First-principles data

crystal & case & theory & remark & result \\
\hline
In$_2$O$_3$ in the amorphous state & In atom (bonded to 5 O; 3.90 Å from the defect) at interstitial H (charge -1; as a hydroxyl; nearest metals In at 2.7 Å, In at 2.8 Å, In at 2.9 Å, In at 3.2 Å and In at 3.7 Å) & HSE06 on r²SCAN geometries & such values missed their lab check, which had only other elements; a learned potential made the glass; metals trap two of the electrons, and in HSE06 such forms are almost never as stable as charge +1 & C_Q (e²qQ/h) of ¹¹⁵In 245 MHz \\
amorphous indium gallium oxide with an atomic In:Ga ratio of 1:5 & In atom (bonded to 6 O at 2.07 to 2.44 Å), pristine, quenched model 5 & HSE06 on r²SCAN geometries & such values missed their lab check, which had only other elements; a learned potential made the glass & C_Q (e²qQ/h) of ¹¹⁵In 354 MHz \\
amorphous In-Zn oxide (In:Zn = 5:1) & In atom (bonded to 5 O at 2.07 to 2.26 Å), defect-free, quenched sample 3 & r2SCAN & such values missed their lab check, which had only other elements; a learned potential made the glass & C_Q (e²qQ/h) of ¹¹⁵In 185 MHz; EFG asymmetry parameter η 0.75 \\
amorphous In-Zn oxide (In:Zn = 1:1) & In atom (neighbours O at 2.13, 2.14, 2.19, 2.23 and 2.29 Å; H at 1.95 Å; nearest metal Zn at 3.12 Å; 1.94 Å from the defect) at an O vacancy holding two H (charge 0; as two H on metals; the missing O was bonded to 3 In; nearest metals In at 1.9 Å, In at 2.3 Å, In at 2.4 Å, Zn at 3.2 Å and Zn at 3.3 Å) & LAK on r²SCAN geometries & such values missed their lab check, which had only other elements; a learned potential made the glass; includes a lasting rearrangement of the glass & C_Q (e²qQ/h) of ¹¹⁵In 165 MHz; EFG asymmetry parameter η 0.18 \\
amorphous In-Ga-Zn oxide (In:Ga:Zn = 3:1:2) & In atom (with a share of the trapped electrons; neighbours O at 2.13, 2.14, 2.19 and 2.24 Å; nearest metal In at 2.78 Å; 2.05 Å from the defect) at an O vacancy (charge 0; the missing O was bonded to 3 In and 1 Ga; nearest metals In at 1.9 Å, In at 2.1 Å, In at 2.3 Å, Ga at 2.9 Å and Zn at 3.3 Å) & HSE06 on r²SCAN geometries & such values missed their lab check, which had only other elements; a learned potential made the glass & C_Q (e²qQ/h) of ¹¹⁵In -175 MHz; EFG asymmetry parameter η 0.52 \\
a-InGaZnO (In:Ga:Zn = 3:2:1) & In atom (bonded to 6 O; 3.00 Å from the defect) at interstitial H (charge -1; as H on metal; nearest metals Zn at 1.8 Å, In at 1.9 Å, Ga at 2.6 Å, Ga at 3.0 Å and In at 3.0 Å) & LAK on r²SCAN geometries & such values missed their lab check, which had only other elements; a learned potential made the glass; usually not the lowest form at this charge & C_Q (e²qQ/h) of ¹¹⁵In -137 MHz \\
amorphous In-Ga-Zn oxide (In:Ga:Zn = 5:1:6) & In atom (with a share of the trapped electrons; neighbours O at 2.15, 2.17, 2.24 and 2.49 Å; nearest metal Zn at 2.72 Å; 3.1 Å from the defect) at interstitial H (charge -1; as a hydroxyl; nearest metals Zn at 2.4 Å, Zn at 2.4 Å, In at 2.6 Å, In at 2.7 Å and Ga at 3.1 Å) & HSE06 on r²SCAN geometries & such values missed their lab check, which had only other elements; a learned potential made the glass; it may ionize in a larger cell; metals trap two of the electrons, and in HSE06 such forms are almost never as stable as charge +1 & C_Q (e²qQ/h) of ¹¹⁵In -333 MHz; EFG asymmetry parameter η 0.75 \\
amorphous indium gallium oxide with an atomic In:Ga ratio of 2:1 & In atom (bonded to 5 O; 3.58 Å from the defect) at an O vacancy holding two H (charge +2; as one H on metal and a hydroxyl; the missing O was bonded to 4 In; nearest metals In at 2.1 Å, In at 2.2 Å, In at 2.5 Å, In at 2.6 Å and Ga at 3.6 Å) & HSE06 on r²SCAN geometries & such values missed their lab check, which had only other elements; a learned potential made the glass & C_Q (e²qQ/h) of ¹¹⁵In 194 MHz \\
amorphous indium gallium oxide with an atomic In:Ga ratio of 3:1 & In atom (bonded to 5 O; 2.98 Å from the defect) at interstitial H (charge +1; as a hydroxyl; nearest metals Ga at 2.2 Å, In at 2.6 Å, In at 3.0 Å, Ga at 3.1 Å and In at 3.2 Å) & r2SCAN & such values missed their lab check, which had only other elements; a learned potential made the glass & C_Q (e²qQ/h) of ¹¹⁵In 191 MHz; EFG asymmetry parameter η 0.35 \\
amorphous In-Ga-Zn oxide (In:Ga:Zn = 2:3:1) & In atom (bonded to 4 O and 1 H; to 4 O without the defect; 2.02 Å from the defect) at interstitial H (charge -1; as H on metal; nearest metals In at 2.0 Å, In at 2.0 Å, Ga at 2.6 Å, Zn at 3.2 Å and In at 3.3 Å) & HSE06 on r²SCAN geometries & such values missed their lab check, which had only other elements; a learned potential made the glass; usually not the lowest form at this charge & C_Q (e²qQ/h) of ¹¹⁵In -289 MHz \\
amorphous indium gallium oxide with an atomic In:Ga ratio of 1:1 & In atom (bonded to 5 O and 1 H; to 6 O without the defect; 1.99 Å from the defect) at an O vacancy holding one H (charge +1; as H on metal; the missing O was bonded to 3 In and 1 Ga; nearest metals In at 2.5 Å, In at 2.5 Å, In at 2.7 Å, Ga at 2.7 Å and In at 3.0 Å) & HSE06 on r²SCAN geometries & such values missed their lab check, which had only other elements; a learned potential made the glass; includes a lasting rearrangement of the glass & C_Q (e²qQ/h) of ¹¹⁵In -217 MHz \\
amorphous In-Ga-Zn oxide (In:Ga:Zn = 4:1:1) & In atom (bonded to 6 O at 2.08 to 2.30 Å), defect-free, quenched sample 7 & HSE06 on r²SCAN geometries & such values missed their lab check, which had only other elements; a learned potential made the glass & C_Q (e²qQ/h) of ¹¹⁵In 144 MHz \\
a-InGaZnO (In:Ga:Zn = 10:1:1) & In atom (bonded to 5 O at 2.06 to 2.30 Å), pristine, quenched model 6 & r2SCAN & such values missed their lab check, which had only other elements; a learned potential made the glass & C_Q (e²qQ/h) of ¹¹⁵In -190 MHz; EFG asymmetry parameter η 0.36 \\
a-InGaZnO (In:Ga:Zn = 1:2:1) & In atom (bonded to 5 O; to 6 O without the defect; 3.36 Å from the defect) at an O vacancy (charge 0; the missing O was bonded to 1 In and 2 Ga; nearest metals Ga at 1.4 Å, Ga at 1.5 Å, In at 3.3 Å, In at 3.4 Å and Ga at 3.5 Å) & r2SCAN & such values missed their lab check, which had only other elements; a learned potential made the glass; includes a lasting rearrangement of the glass & C_Q (e²qQ/h) of ¹¹⁵In -300 MHz; EFG asymmetry parameter η 0.54 \\
amorphous indium gallium oxide with an atomic In:Ga ratio of 1:2 & In atom (bonded to 7 O; 3.41 Å from the defect) at an O vacancy holding one H (charge +1; as H on metal; the missing O was bonded to 2 Ga; nearest metals Ga at 1.8 Å, Ga at 2.0 Å, Ga at 2.7 Å, In at 3.3 Å and In at 3.6 Å) & HSE06 on r²SCAN geometries & such values missed their lab check, which had only other elements; a learned potential made the glass & C_Q (e²qQ/h) of ¹¹⁵In -69 MHz \\
amorphous indium zinc oxide with an atomic In:Zn ratio of 2:1 & In atom (bonded to 5 O at 2.06 to 2.38 Å), pristine, quenched model 4 & r2SCAN & such values missed their lab check, which had only other elements; a learned potential made the glass & C_Q (e²qQ/h) of ¹¹⁵In -316 MHz; EFG asymmetry parameter η 0.61 \\
amorphous indium zinc oxide with an atomic In:Zn ratio of 1:5 & In atom (bonded to 5 O at 2.08 to 2.28 Å), pristine, quenched model 5 & HSE06 on r²SCAN geometries & such values missed their lab check, which had only other elements; a learned potential made the glass & C_Q (e²qQ/h) of ¹¹⁵In 353 MHz \\
a-InGaZnO (In:Ga:Zn = 3:1:1) & In atom (bonded to 6 O; 3.66 Å from the defect) at an O vacancy with one H 2.9 Å away (charge -1; as H on metal; the missing O was bonded to 2 In, 1 Ga and 1 Zn; the metals nearest to the vacant site are Ga at 1.4 Å, In at 2.0 Å, In at 2.2 Å, Zn at 2.4 Å and Ga at 3.2 Å) & HSE06 on r²SCAN geometries & such values missed their lab check, which had only other elements; a learned potential made the glass; the structure isn't a minimum in HSE06; it may ionize in a larger cell; metals trap two of the electrons, and in HSE06 such forms are almost never as stable as charge +1 & C_Q (e²qQ/h) of ¹¹⁵In 271 MHz \\
a-InGaZnO (In:Ga:Zn = 2:1:2) & In atom (bonded to 5 O; 3.65 Å from the defect) at an O vacancy with one H 3.2 Å away (charge -1; as H on metal; the missing O was bonded to 1 In, 1 Ga and 2 Zn; the metals nearest to the vacant site are Ga at 1.5 Å, In at 1.9 Å, Zn at 2.2 Å, In at 3.0 Å and In at 3.6 Å) & HSE06 on r²SCAN geometries & such values missed their lab check, which had only other elements; a learned potential made the glass; metals trap two of the electrons, and in HSE06 such forms are almost never as stable as charge +1 & C_Q (e²qQ/h) of ¹¹⁵In 272 MHz \\
amorphous indium zinc oxide with an atomic In:Zn ratio of 1:2 & In atom (bonded to 5 O and 1 H; to 6 O without the defect; 2.04 Å from the defect) at an O vacancy holding one H (charge -1; as H on metal; the missing O was bonded to 3 In and 1 Zn; nearest metals In at 2.2 Å, In at 2.2 Å, Zn at 2.3 Å, In at 2.3 Å and In at 3.1 Å) & r2SCAN & such values missed their lab check, which had only other elements; a learned potential made the glass; it may ionize in a larger cell; metals trap two of the electrons, and in HSE06 such forms are almost never as stable as charge +1 & C_Q (e²qQ/h) of ¹¹⁵In -279 MHz; EFG asymmetry parameter η 0.44 \\
a-InGaZnO$_4$ (cooling rate 3 K/ps) & In atom (bonded to 5 O; 3.56 Å from the defect) at an O vacancy (charge +2; the missing O was bonded to 2 In and 1 Ga; nearest metals In at 2.0 Å, Ga at 2.1 Å, Ga at 2.5 Å, In at 2.7 Å and Ga at 3.3 Å) & r2SCAN & such values missed their lab check, which had only other elements; a learned potential made the glass & C_Q (e²qQ/h) of ¹¹⁵In -299 MHz; EFG asymmetry parameter η 0.62 \\
amorphous In-Ga-Zn oxide (In:Ga:Zn = 1:3:2) & In atom (bonded to 6 O; 2.78 Å from the defect) at interstitial H (charge -1; as a hydroxyl; nearest metals Ga at 2.3 Å, Zn at 2.4 Å, Zn at 2.7 Å, In at 2.8 Å and Ga at 2.8 Å) & LAK on r²SCAN geometries & such values missed their lab check, which had only other elements; a learned potential made the glass; metals trap two of the electrons, and in HSE06 such forms are almost never as stable as charge +1; includes a lasting rearrangement of the glass & C_Q (e²qQ/h) of ¹¹⁵In 210 MHz \\
a-InGaZnO (In:Ga:Zn = 2:1:1) & In atom (bonded to 5 O; 3.23 Å from the defect) at an O vacancy with one H 2.3 Å away (charge -1; as H on metal; the missing O was bonded to 1 In and 2 Ga; the metals nearest to the vacant site are Ga at 1.7 Å, In at 1.7 Å, Ga at 2.2 Å, Zn at 3.2 Å and In at 3.2 Å) & HSE06 on r²SCAN geometries & such values missed their lab check, which had only other elements; a learned potential made the glass; it may ionize in a larger cell; metals trap two of the electrons, and in HSE06 such forms are almost never as stable as charge +1 & C_Q (e²qQ/h) of ¹¹⁵In 200 MHz \\
amorphous In-Ga-Zn oxide (In:Ga:Zn = 1:1:2) & In atom (neighbours O at 2.07, 2.17, 2.40, 2.42 and 2.55 Å; H at 1.73 Å; nearest metal Zn at 3.21 Å; 1.73 Å from the defect) at an O vacancy holding two H (charge 0; as two H on metals; the missing O was bonded to 2 In and 2 Zn; nearest metals Zn at 1.8 Å, In at 2.2 Å, In at 2.4 Å, Zn at 2.6 Å and Ga at 3.3 Å) & HSE06 on r²SCAN geometries & such values missed their lab check, which had only other elements; a learned potential made the glass & C_Q (e²qQ/h) of ¹¹⁵In -529 MHz; EFG asymmetry parameter η 0.46 \\